According to DFT-PBEsol, the (100) surface of InGa2AlO6 in C2/c has a γ_surf of 1.07 J m-2.

According to DFT (r2SCAN), the Tb2Al (011) surface in Pnma (remark: perhaps lowered by a distortion) has a γ_surf of 1.21 J m-2.

At the r2SCAN+rVV10 level, the Sb16Te3 (0001) surface in R-3m shows a γ_surf of 0.22 J m-2.

At the DFT (r2SCAN) level, the ScZr4N4 (110) surface in I4/m shows a γ_surf of 2.13 J m-2.